Q: What does r2SCAN+rVV10 give for single Sb atom on freestanding 1H-MoSe2 monolayer with one Se vacancy in the top Se layer (binding site reached from above the sheet)?
A: The Bader charge of Sb is 0.06 e, the Hirshfeld moment of Sb is 0.14 μB, the net spin moment is 1 μB and the shortest Sb-Mo distance is 2.76 Å.

Q: What does r2SCAN (VASP) give for antimony at a substitutional gallium site at the extrinsic stacking fault on the (111) plane in cubic GaAs (F-43m) (defect charge of 0)?
A: The Bader charge of Sb (on the site nearest the fault plane) is 0.6 e, the shortest Sb-As distance (on the site nearest the fault plane) is 2.722 Å, the displacement of Sb off its site (on the site nearest the fault plane) is 0.09 Å, the Bader charge of Sb (far from the fault) is 0.6 e, the shortest Sb-As distance (far from the fault) is 2.737 Å and the displacement of Sb off its site (far from the fault) is 0.04 Å.

Q: What does r2SCAN+rVV10 give for single Sb atom on freestanding 1H-MoTe2 monolayer with one Te vacancy in the top Te layer (binding site reached from above the sheet)?
A: The Bader charge of Sb is -0.13 e, the Hirshfeld moment of Sb is 0.05 μB, the net spin moment is 1 μB and the shortest Sb-Mo distance is 2.77 Å.

Task: estimate the r2SCAN+rVV10 result for one Sb atom on free-standing monolayer 1T-SnS2 with one S vacancy in the upper face (where it lands from below).
Answer: Bader charge of Sb 0.83 e, Hirshfeld moment of Sb 0.01 μB, net spin moment 1 μB, shortest Sb-S distance 2.55 Å and shortest Sb-Sn distance 2.84 Å

Q: What does r2SCAN+rVV10 give for one antimony atom on an unsupported 1T-HfSe2 monolayer with two selenium vacancies, one on each side, at the closest possible distance (at its landing site)?
A: The Bader charge of Sb is -1.05 e and the shortest Sb-Hf distance is 2.81 Å.

Q: What does r2SCAN+rVV10 give for one Sb atom on free-standing graphene with a divacancy whose 4 rim atoms are replaced by O (where it lands)?
A: The Bader charge of Sb is 0.04 e, the Hirshfeld moment of Sb is 2.85 μB, the net spin moment is 3 μB and the shortest Sb-O distance is 3.71 Å.

Task: estimate the r2SCAN meta-GGA result for a Sb-for-Ga substitution (Sb_Ga) in beta-Ga2O3 (C2/m) (charge 0, on the Ga site with 6 O at 1.94 to 2.07 Å, atom: Sb with 6 O at 2.12 to 2.37 Å, part of the defect).
Answer: Bader charge of Sb (ground state) 2.07 e

Task: estimate the r2SCAN+rVV10 result for Sb (single atom) / free-standing pristine hexagonal SiO2 bilayer (at its landing site).
Answer: Bader charge of Sb 0.04 e, Hirshfeld moment of Sb 2.86 μB, net spin moment 3 μB, shortest Sb-O distance 3.92 Å and shortest Sb-Si distance 4.61 Å

Task: estimate the rev-vdW-DF2 result for Sb (single atom) / free-standing pristine 1L 1H-NbS2 (at its landing site).
Answer: Bader charge of Sb 1.00 e, Hirshfeld moment of Sb 0.00 μB, net spin moment 0 μB, shortest Sb-S distance 2.52 Å and shortest Sb-Nb distance 2.98 Å

Q: What does r2SCAN meta-GGA give for Sb replacing Mo at the peak of the γ-surface path for a 1/2[11-1] displacement on (112) in cubic Mo (Im-3m)?
A: The Bader charge of Sb (on the site nearest the fault plane) is -0.50 e, the distance from Sb to its nearest atom (on the site nearest the fault plane) is 2.756 Å, the Bader charge of Sb (far from the fault) is -0.51 e, the distance from Sb to its nearest atom (far from the fault) is 2.794 Å and the relaxation volume (far from the fault) is 3.8 Å³.

Q: What does r2SCAN meta-GGA give for the Ga-Sb pair (Ga_Sn–Sb_Sn) in rutile SnO2 (P42/mnm) (charge 0, atom: Sb with 6 O at 1.98 to 2.03 Å, part of the defect)?
A: The Bader charge of Sb (ground state) is 3.05 e.

Q: What does r2SCAN meta-GGA give for an extra Sb atom in organosilicate glass (SiCOH) with two methyl groups to three Si (charge 0, mean over cells) (remark: the glass is a bond-switching model)?
A: The Bader charge of Sb (at the transition state of migration) is 0.11 e, the net spin moment (at the transition state of migration) is 1 μB, the distance from Sb to its nearest atom (at the transition state of migration) is 2.42 Å and the strain energy of the glass (at the transition state of migration) is 1.41 eV.

Q: What does r2SCAN meta-GGA give for an excess Sb atom in non-crystalline Ta2N (relaxation started from the biggest holes in the network, averaged over sites) (remark: a learned potential made the glass)?
A: The Bader charge of Sb (at rest) is -0.99 e, the Bader volume of Sb (at rest) is 23.8 Å³, the magnetic moment of Sb (at rest) is 0.0 μB and the distance from Sb to its nearest atom (at rest) is 2.66 Å.

Task: estimate the r2SCAN meta-GGA result for Sb on Al's site at the prismatic stacking fault on (11-20) in AlN (P63mc) (with a shift of 1/2[1-101], charge 0).
Answer: Bader charge of Sb (on the site nearest the fault plane) 1.49 e, distance from Sb to its nearest atom (on the site nearest the fault plane) 2.109 Å, Bader charge of Sb (far from the fault) 1.49 e, distance from Sb to its nearest atom (far from the fault) 2.082 Å and relaxation volume (far from the fault) 12.2 Å³

Q: What does r2SCAN meta-GGA give for an excess Sb atom in non-crystalline Ti42C17N41 (relaxation started from the biggest holes in the network, averaged over sites) (remark: a learned potential made the glass)?
A: The Bader charge of Sb (at rest) is 0.25 e, the Bader volume of Sb (at rest) is 24.9 Å³, the magnetic moment of Sb (at rest) is 0.0 μB and the distance from Sb to its nearest atom (at rest) is 2.22 Å.

Task: estimate the r2SCAN meta-GGA result for Sb on B's site at the coherent twin boundary on (111) in BN (F-43m) (a rotation twin, charge 0).
Answer: Bader charge of Sb (on the site nearest the fault plane) 1.88 e, distance from Sb to its nearest atom (on the site nearest the fault plane) 1.938 Å, Bader charge of Sb (far from the fault) 1.92 e, distance from Sb to its nearest atom (far from the fault) 1.925 Å and relaxation volume (far from the fault) 18.3 Å³